## Co<sub>4</sub>Ni<sub>2</sub>Ru [I4mm, No. 107]
r²SCAN results
N(E) within ~0.2 eV of E<sub>F</sub>: 0.952 states/eV per atom
DOS spin polarization near E<sub>F</sub>: -47.49 %
max. atomic spin moment m<sub>s</sub>: 1.974 Bohr magnetons

## AgAl<sub>5</sub>TiW<sub>2</sub> [Fmm2, No. 42]
GGA-PBEsol results
N(E) within ~0.2 eV of E<sub>F</sub>: 0.751 states/eV per atom